Computed values

Compound  Space group  Case  Method  E_surf [J m-2]
CaMgP  I4/mmm, No. 139  (1 0 0) face, slab thickness = 4.1 Å  PBEsol  0.8